First-principles data

Formula, System, Theory, Remark, Result
"fluorinated monoclinic HfO2(-111), with 18.3 F per nm²", "Si atom (bonded to 3 H and Si; 2.2 Å above the adsorbate-free surface's top heavy atom) of intact adsorbed Si2H6, coverage 0.76 per nm²", HSE06 ΔSCF on r2SCAN+rVV10 geometries, "its lab check passed, but had no case like this; the surface is metastable, as it has a lower form", "Si 2p3/2 binding energy (referenced to the vacuum level of the adsorbate-free surface, calibrated to one measured line) 106.39 eV"
clean NiSi(010) slab (Miller indices referred to the Pnma cell with b shortest), "surface Si atom (bonded to 4 Ni and Si, and to N of the adsorbate; 0.1 Å above the adsorbate-free surface's top heavy atom; one of 2 alike) beside intact adsorbed Zr(NMe2)4, coverage 0.44 per nm²", r2SCAN ΔSCF on r2SCAN+rVV10 geometries, "its lab check passed, but had no case like this; the thin slab distorts; the surface is metastable, as it has a lower form; partly dissociated, with a bond stretched by over 18%", "Si 2p3/2 BE (vs. EF, one-point calibration to experiment) 99.65 eV; ΔBE(Si 2p3/2) vs. the substrate peak 0.09 eV; initial-state Si 2p3/2 chemical shift referenced to the substrate signal -0.02 eV; ΔBE_final(Si 2p3/2) vs. substrate peak 0.11 eV"